Computed values

Within r2SCAN+rVV10, the reaction Si-O + H2O → Si-OH + H-O of one molecule with one Si-O bond in carbon-bridged OSG (SiCOH) with bridging CH2:O = 1:3 (model Si32C16O48H32) (single site chosen for a low-energy product: bond length 1.62 Å, Si under attack with 4 O neighbors, departing O with 2 Si neighbors and a bond angle of 162°) (remark: this method missed its lab check on reaction energies; the glass is a bond-switching model) is found to have a ΔEr with respect to the isolated gas molecule and the empty glass host (exothermic if < 0) of -0.44 eV.
Within rev-vdW-DF2//r2SCAN+rVV10, the reaction SiMe3(NEt2) → C7H18NSi* + H* (by C-H scission; SiMe3(NEt2) = (diethylamino)trimethylsilane) on bare Mo(110) slab (simulation cell cross-section 1.12 nm²) (remark: not checked against measurements) is found to have a reaction energy with the products still adsorbed, referenced to the separated reactants of -1.54 eV.